r2SCAN run on rhombohedral W4SO7 (space group R3, no. 146) finished: reflectance at 589 nm = 54.43 %, refractive index at 589 nm = 1.929, extinction coefficient at 589 nm = 2.890, refractive index at 193 nm = 2.133, extinction coefficient at 193 nm = 1.370